DFT results

| crystal | case | theory | remark | nuclear quadrupole coupling constant C_Q of ⁷¹Ga [MHz] | quadrupolar asymmetry parameter η$_Q$ |
|---|---|---|---|---|---|
| a-InGaZnO$_4$ (cooling rate 270 K/ps) | Ga atom (neighbours O at 1.78, 1.80 and 1.80 Å; nearest metal Ga at 3.17 Å; 2.43 Å from the defect) at an O vacancy (charge +2; the missing O was bonded to 1 In, 1 Ga and 2 Zn; nearest metals In at 2.2 Å, Ga at 2.4 Å, Zn at 2.4 Å, Zn at 2.5 Å and In at 3.6 Å) | LAK on r2SCAN geometries | such values missed their lab check; a learned potential made the glass | 60.3 | 0.20 |